| formula | case | theory | remark | core-level Sn 3d5/2 binding-energy shift (relative to Sn bonded to 4 N in gaseous Sn(NMe2)4) [eV] | initial-state part of the Sn 3d5/2 shift (relative to Sn bonded to 4 N in gaseous Sn(NMe2)4) [eV] | final-state (screening) part of the Sn 3d5/2 shift (relative to Sn bonded to 4 N in gaseous Sn(NMe2)4) [eV] |
|---|---|---|---|---|---|---|
| Si(100)-(2×1) with the dangling bond of every dimer atom saturated by one H | Sn atom (in C6H18N3Sn; bonded to 3 N, and to Si of the surface) of reacted Sn(NMe2)4 (split into C6H18N3Sn (on Si) and C2H6N (on Si)), areal coverage of 0.85 per square nanometer | r2SCAN ΔSCF on r2SCAN+rVV10 geometries | not checked against measurements; other products may be lower | -1.07 | 0.52 | -1.59 |